DFT results

When Sr2Mg2Au2Si3Ge (C2) is calculated with PET-MAD-S 1.6 (machine-learned potential), the lowest optical phonon at the zone centre (negative if imaginary) is 59.23 cm⁻¹.